formula & symmetry & system & method & remark & result \\
\hline
monoclinic Ag$_{2}$La$_{2}$Ca$_{2}$SeS$_{5}$ & Cm & - & r2SCAN meta-GGA & doubtful & one-third of the trace of the high-frequency dielectric tensor 6.269; n$_{avg}$ (long-wavelength limit, mean over directions) 2.504 \\
rhombohedral LuLi$_{2}$O$_{6}$I & R-3 & pressure: 8 GPa & DFT-LDA & - & one-third of the trace of the high-frequency dielectric tensor 3.783; n$_{avg}$ (long-wavelength limit, mean over directions) 1.945; double refraction (n$_{e}$ − n$_{o}$) 0.039 \\
rhombohedral TiAl$_{2}$ZnO$_{6}$ & R3 & - & LDA+U & - & one-third of the trace of the high-frequency dielectric tensor 4.451; n$_{avg}$ (long-wavelength limit, mean over directions) 2.110; double refraction (n$_{e}$ − n$_{o}$) -0.090 \\
InGa2AlAs2P2 & P2 & - & DFT (PBEsol) & doubtful & one-third of the trace of the high-frequency dielectric tensor 11.47; n$_{avg}$ (long-wavelength limit, mean over directions) 3.387 \\
monoclinic AgYSe$_{2}$ & C2/m & - & DFT (PBEsol) & - & one-third of the trace of the high-frequency dielectric tensor 8.683; n$_{avg}$ (long-wavelength limit, mean over directions) 2.947 \\
Rb2MgICl3 & Immm & - & AK13 & - & one-third of the trace of the high-frequency dielectric tensor 2.295; n$_{avg}$ (long-wavelength limit, mean over directions) 1.515 \\
rhombohedral TlKI$_{2}$ & R3m & - & r2SCAN meta-GGA & - & one-third of the trace of the high-frequency dielectric tensor 3.664; n$_{avg}$ (long-wavelength limit, mean over directions) 1.914; double refraction (n$_{e}$ − n$_{o}$) -0.006 \\
monoclinic Sn$_{3}$CdZnO$_{8}$ & Cm & +1.5% strain along [010], no Poisson relaxation & DFT (PBEsol) & doubtful & one-third of the trace of the high-frequency dielectric tensor 4.519; n$_{avg}$ (long-wavelength limit, mean over directions) 2.126 \\
CdHgS2 & C2 & -1.2% biaxial strain in the (010) plane & DFT (PBEsol) & doubtful & one-third of the trace of the high-frequency dielectric tensor 9.728; n$_{avg}$ (long-wavelength limit, mean over directions) 3.119 \\
H8PNF2 & F-43m & - & AM05 & - & one-third of the trace of the high-frequency dielectric tensor 2.830; n$_{avg}$ (long-wavelength limit, mean over directions) 1.682; double refraction (n$_{e}$ − n$_{o}$) 0.000 \\
monoclinic Be$_{4}$Si$_{3}$CN$_{8}$ & C2 & - & r2SCAN meta-GGA & - & one-third of the trace of the high-frequency dielectric tensor 4.299; n$_{avg}$ (long-wavelength limit, mean over directions) 2.073 \\
monoclinic CdLiNaO$_{2}$ & C2/m & - & DFT (PBEsol) & doubtful & one-third of the trace of the high-frequency dielectric tensor 4.261; n$_{avg}$ (long-wavelength limit, mean over directions) 2.064 \\
Ca2OsO6 & P-3 & - & r2SCAN meta-GGA & doubtful: two programs disagree under PBEsol & one-third of the trace of the high-frequency dielectric tensor 7.108; n$_{avg}$ (long-wavelength limit, mean over directions) 2.666 \\
ZrRhBi & F-43m & +2% biaxial strain in the (001) plane & r2SCAN meta-GGA & doubtful & one-third of the trace of the high-frequency dielectric tensor 17.83; n$_{avg}$ (long-wavelength limit, mean over directions) 4.223 \\
Ba4P2O & Cmce & - & DFT (PBEsol) & doubtful & one-third of the trace of the high-frequency dielectric tensor 8.483; n$_{avg}$ (long-wavelength limit, mean over directions) 2.913 \\
monoclinic Li$_{3}$Tl$_{2}$I$_{5}$ & C2/m & - & DFT (PBEsol) & - & one-third of the trace of the high-frequency dielectric tensor 4.965; n$_{avg}$ (long-wavelength limit, mean over directions) 2.228 \\